Computed values

[DFT (LDA)] ordered AgCd0.5Hg0.5AsS3 (P1, No. 1): calculated direct band gap = 1.126 eV